Simulation summary

GGA-PBE gives CuAl [P4/mmm, No. 123] (remark: doubtful: it includes the strain energy of another functional's geometry) an enthalpy of mixing ΔH_mix with respect to pure Fm-3m copper and Fm-3m aluminum of -154.2 meV/atom.